DFT results

When In2Ga4O9 (P-3c1) is calculated with r2SCAN meta-GGA, the D_calc is 6.80 g/cm^3, the energy relative to the most stable decomposition products is 51 meV atom⁻¹ and the cohesive energy is 4.74 eV atom⁻¹.

When Ag3CuTeS (P2_1/m) is calculated with HSE06+D3, the calculated VBM–CBM gap is 0.0 eV.

We ran RPBE against the same structure relaxed again on MgTe (Pm-3n) (compare: structure) and found that its DFT-RPBE total energy minus that of the lower structure reported for this attempt is 61 meV atom⁻¹.

We ran r2SCAN meta-GGA on InMo2O2 (R-3m) and found that its ΔH_f is -1.2 eV atom⁻¹.

We ran r²SCAN+rVV10 on AgBi2SbO6 (P-1) and found that its D_calc is 8.41 g/cm^3, its energy relative to the most stable decomposition products is 17 meV atom⁻¹ and its cohesive energy is 4.12 eV atom⁻¹.

We ran r2SCAN meta-GGA on K3Ir2O6F3 (R-3c) and found that its magnetic moment is 0.0 Bohr magnetons per atom.

When Bi2NiO5 (Cc) is calculated with r²SCAN+U+rVV10, the D_calc is 8.51 g/cm^3 and the energy relative to the most stable decomposition products is 108 meV atom⁻¹.

We ran r2SCAN meta-GGA on ScW4B (Cmcm) and found that its D_calc is 14.29 g/cm^3, its energy relative to the most stable decomposition products is 55 meV atom⁻¹, its cohesive energy is 7.19 eV atom⁻¹ and its DOS at E_F is 0.37 per eV per atom.

When CoTa2O7 (P1) is calculated with r²SCAN+U+rVV10, the ΔH_f is -2.4 eV atom⁻¹.

When AlMo(BO3)2 (R32) is calculated with r²SCAN+U, the cell volume per atom is 9 Å³ per atom.

When Y2NiSnSe6 (Pnma) is calculated with r2SCAN meta-GGA, the maximum local magnetic moment is 0.85 Bohr magnetons, the magnetization is 0.00 T, the Fermi-level spin polarization magnitude is 0.00 % and the energy of the lowest non-ferromagnetic order relative to the ferromagnetic state is -14 meV per magnetic atom.

When FeNi9Al2 (P-3m1) is calculated with r2SCAN meta-GGA, the ΔH_f is -0.3 eV atom⁻¹.